Simulation summary

formula	case	method	remark	layer-resolved CBM weight (layer 2, numbered bottom to top) [%]	layer-resolved CBM weight (layer 3, numbered bottom to top) [%]
MoSe2/WSe2/MoSe2 trilayer with AbA BaB AbA stacking	site order bottom to top, uppercase = anion, coherently strained layers	r2SCAN+rVV10	not checked against measurements	0.00	50
stack of α-In2Se3-type Ga2Se3 (fourfold side down), α-In2Se3-type Ga2Se3 (fourfold side down) and α-In2Se3-type Ga2Se3 (fourfold side up) (bottom to top) in AbBcA BcCaB CbAaC stacking	stacking sequence read from the bottom up, capital letters denote anions	HSE06 on r2SCAN+rVV10 geometries	not checked against measurements	4	0.00
a stack of α-In2Se3 (fourfold side down), α-In2Se3 (fourfold side down) and α-In2Se3 (fourfold side up) (bottom to top) in AbBcA BaAcB AcBbA stacking	sites lettered from the bottom, anions in capitals	rev-vdW-DF2 with spin-orbit coupling	not checked against measurements; rough, as the gap is nearly or fully closed	55	30
3-layer-thick WSe2 film with an AbA–CaC–AcA stacking pattern	stacking sequence read from the bottom up, capital letters denote anions	HSE06 on r2SCAN+rVV10 geometries	not checked against measurements	51	32
MoS2/WS2/MoS2 trilayer with AbA BaB AbA stacking	site order bottom to top, uppercase = anion, coherently strained layers	HSE06 on r2SCAN+rVV10 geometries	not checked against measurements	0.00	50